Computed values

- anosovite-type Ta3N5, (001) biaxial strain, ε = -1.6%: PET-OMat-S (machine-learned potential) strain-induced change in total energy 9.918 meV atom⁻¹, average of the two in-plane principal stresses (tension taken as positive) -7.772 GPa
- MgPbO2, nanosheet, both in-plane lattice constants changed by -1.5%: PET-OMAD-S (machine-learned potential) strain-induced change in total energy 5.154 meV atom⁻¹, avg. in-plane σ2D (tension > 0) -1.454 N/m
- Ge7Sn (P3m1), (0001) biaxial strain, ε = -1.5%: GFN1-xTB (tight binding) strain-induced change in total energy 4.350 meV atom⁻¹, average of the two in-plane principal stresses (tension taken as positive) -1.875 GPa
- ZrSiO4 (P4/nbm), shear strain of +3% between the [100] and [001] directions: rigid-ion Morse (force field) strain-induced change in total energy 3.558 meV atom⁻¹, τ_shear 3.845 GPa